DFT results

[r2SCAN+D3(BJ)-ATM] CdGa4P4Se (R3m): hole eff. mass (directional harmonic avg.) = 0.261 mₑ
[r2SCAN+D3(BJ)] TiVI6 (P-31m), lattice fixed to that of ZrVI6 (remark: without LO-TO splitting): ω_max(Γ) = 223 cm-1
[r2SCAN] RaInO6I (P312): V/N = 17 Å³ per atom
[r2SCAN] TaTi2 (Cmmm): DOS near E_F (about ±0.2 eV) = 1.975 states/eV per atom, free-carrier plasma energy averaged over all directions = 5.423 eV, ρ × λ (directional average) = 5.539 10⁻¹⁶ Ω m²
[RS-DDH] Cs2KYCl6 (Fm-3m), lattice fixed to that of Cs2KScCl6: theoretical minimum vertical band gap = 8.477 eV
[r2SCAN+SOC] Ti2FeIr2PdAl2 (P-4m2), +2% biaxial strain in the (001) plane: magnetic moment = 0.1 Bohr magnetons per atom
[HSE06] MgCdCu4O6 (Pmm2): V/N = 11 Å³ per atom
[r2SCAN] Cu2GeSeTe2 (Cmc2_1): V/N = 25 Å³ per atom